Simulation summary

## Au₂La₆NS [P2₁/c], Mössbauer signal from 197Au nuclei
r2SCAN+rVV10 results
quadrupole splitting (Au): 1.78 mm/s
field gradient Vzz (Au): 16.2 ×10²¹ V/m²
field gradient's asymmetry (Au): 0.46